Computed values

[ωB97M-V/SMD//B3LYP-D4 with no outer waters] [Sn(NH3)5]²⁺ dissolved in water, roughly square pyramidal, singlet: Sn charge in Knizia's intrinsic atomic orbital scheme = 1.00 e, average IAO charge per NH3 ligand = 0.20 e, max q_IAO(H) = 0.343 e
[PBEsol on HSE06 geometries] SiO2 (nitrided) on SiC (4H polytype, polar planes), model's 3 Si atoms bonded to three O and one C in the amorphous SiO2 in a stack (remark: atoms' shifts narrowly missed their lab check; one small model of the interface; the frozen core made Si's shifts 12% too large in test molecules; includes this model's interface dipole): mean initial-state Si 2p binding-energy shift (relative to the mean line inside the 4H-SiC) = 1.01 eV, lowest initial-state Si 2p binding-energy shift (relative to the mean line inside the 4H-SiC) = 0.87 eV, highest initial-state Si 2p binding-energy shift (relative to the mean line inside the 4H-SiC) = 1.22 eV
[r2SCAN+rVV10] bare, unpassivated (110) RuAl, O atom (in CO; bonded to C; one of 2 alike) of reacted W(CO)6 (split into C4O4W (on Al and Ru) and 2 × CO (on Ru)), adsorbed at an areal density of 1.00/nm² (remark: other products may be lower): internuclear distance of the oxygen-carbon bond = 1.15 Å, vertical position with respect to the top non-H surface atom prior to adsorption = 3.1 Å
[transition-state theory on optB88-vdW//r2SCAN+rVV10] amorphous InGaZnO4 with 6.9 OH per nm², HfCl4 adsorbed on a full inhibitor layer of (dimethylamino)trimethylsilane (bound by SiMe3(NMe2) + H* → SiC3H9* + C2H7N; 3.4 per nm²), 1.16 nm² cell (remark: not checked against measurements; one patch of a glass that a learned potential made; the slab has a lower form; with estimated vibrations): log10 of the molecular desorption rate constant in s⁻¹ at 150 °C = 11.9, log10 of the molecular desorption rate constant in s⁻¹ at 250 °C = 12.8
[HSE06 ΔSCF on r2SCAN+rVV10 geometries] am-SiO2 with a surface OH concentration of 4.1 per nm², C atom (bonded to 3 H and Al; one of 2 alike) of intact adsorbed AlHMe2, adsorbed at an areal density of 0.69/nm² (remark: its lab check passed, but had no case like this; one small patch, and a learned potential made the glass; the surface is metastable, as it has a lower form; at best metastable, as a reacted form is lower): BE(C 1s) relative to E_vac of the surface prior to adsorption (single-line experimental calibration) = 288.38 eV
[HSE06 (partly with r2SCAN force constants) + T-matrix and Boltzmann transport] 3C-silicon carbide (F-43m), Fe_{C}, 1×10²⁰ defects per cm³, +1 charge state, spin 1/2, Fe relaxed to an interstitial-like position next to its vacated site, excluding scattering by free carriers (remark: the same calculation in r2SCAN missed its lab check on dopants that give free carriers; the defect's scattering is probably a little low; leaves out scattering by the defect's spin or reorientation; may not be converged in the phonon mesh; from a small supercell, whose images affect the defect strongly): kL (T = 300 K, boundary scattering length 20 nm) = 27.0 W/m·K, kL (T = 300 K, boundary scattering length 100 nm) = 51.5 W/m·K, kL (T = 300 K, boundary scattering length 1000 nm) = 76.9 W/m·K
[transition-state theory on rev-vdW-DF2//r2SCAN+rVV10 (no better than guessing on published processes)] bare W(110) as against amorphous Ta2O5 with 4.7 × 10¹⁴ OH/cm², initial uptake of tetrakis(dimethylamido)hafnium after the inhibitor trimethoxy(propyl)silane (100 Pa; a layer with a one-molecule gap in each cell wherever it stays), p_precursor = 10 Pa (remark: this method missed its lab check on sticking probabilities; first steps on ideal surfaces, not a film's selectivity; one patch of a glass that a learned potential made; the slab has a lower form; this approach missed its lab check on selectivity; uptake on Ta2O5 may be too high): orders of magnitude by which uptake on W(110) is faster than on Ta2O5 at 150 °C = 0.0
[HSE06] Ge dangling bond (backed by three O) with P in place of the Ge near the interface of nitrided GeO2 on Ge(001), at a depth of 5.1 Å in amorphous GeO2 from interface 1 (remark: one site in one model; one charge is only metastable; this method missed its lab check): ε(+1/0) − E_VBM, Ge = -0.79 eV